DFT results

crystal	symmetry	case	theory	result
HgP2	#194	at 4 GPa	rVV10	volume per atom 21.0 Å³ per atom
CaRb2Cl2I2	#139	at 6 GPa	r2SCAN meta-GGA	volumetric change -18.89 %
HfGeO4	#18	-	DFT (PBEsol)	lowest zone-center optical phonon frequency (negative if imaginary) 100.4 1/cm; ε∞ (isotropic average) 4.910; direction-averaged lattice contribution to the thermal conductivity at 300 K 5.227 W m-1 K-1; isotopically pure lattice thermal conductivity κ_pure at 300 K, averaged over x, y and z 5.256 W m-1 K-1; n_avg (long-wavelength limit, mean over directions) 2.216
VAg3Te4	#215	-	PET-OMAD-S (machine-learned potential)	ΔHf -0.08 eV per atom